Crystal; Symmetry; System; Functional; Result
KNaSmTaO5; P4/nmm; substitutional Ti on the Ta site; r2SCAN with HSE06 band edges; "number of unpaired electrons (q = +1) 0.00; number of unpaired electrons (q = 0) 1; number of unpaired electrons (q = -1) 0.00"
Ag2CdO4; I4_1/a; missing Ag atom; r2SCAN with HSE06 band edges; "number of unpaired electrons (q = +3) 0.00; number of unpaired electrons (q = +2) 1; number of unpaired electrons (q = +1) 0.00; number of unpaired electrons (q = 0) 1; number of unpaired electrons (q = -1) 0.00"